DFT results

Mo2RuIr5Al4 [I4/mmm, tetragonal] (+1.6% strain along [100], no Poisson relaxation) was studied in PET-MAD-S 1.6 (machine-learned potential) (remark: without LO-TO splitting), where its top optical phonon equals 385 cm⁻¹.
Within HSE06, NaLiSrBr4 [Cm, monoclinic] is found to have a calculated band gap of 5.41 eV.
Ir7Al [Fm-3m, cubic] was studied in PBEsol, where its bulk modulus equals 351 GPa.
BaLaZn2Si2 [C2/m, monoclinic] was studied in PBEsol, where its density of states within about 0.4 eV of the Fermi level equals 0.537 states/eV per atom.
Within PBEsol, WAu5 [P2/m, monoclinic] is found to have a volume of 16.8 Å³ per atom.
CdZrIrNi [F-43m, cubic] was studied in PBEsol, where its energy of formation equals -0.36 eV per atom.
LaAg2Al2 [I4/mmm, tetragonal] (uniaxial [110] strain of +1%) was studied in PBEsol, where its lowest optical phonon at the zone centre (negative if imaginary) equals 53.39 cm⁻¹.
Within PBEsol, ordered InAs0.5Sb0.5 [P4/nmm, tetragonal] is found to have a density of states within about 0.2 eV of the Fermi level of 0.377 states/eV per atom.
Within PET-OMAD-S (machine-learned potential), SnZrI6 [R-3] is found to have an energy of formation of -0.90 eV per atom.
Zn2InN [R-3m, rhombohedral] was studied in LDA (remark: doubtful: it includes the strain energy of another functional's geometry), where its energy of formation equals 0.09 eV per atom.
Y6Pd2LiHg3 [I4mm, tetragonal] was studied in r2SCAN, where its density of states within about 0.4 eV of the Fermi level equals 0.652 states/eV per atom.
double perovskite MgLa2GeO6 (uniaxial [11-20] strain of +1%) was studied in HSE06 (remark: doubtful: the cells may differ in a second way, such as a distortion that only some of them made, so their differences needn't come from the stated change), where its calculated smallest direct gap equals 5.614 eV and its energy relative to the unstrained cell equals 0.681 meV/atom.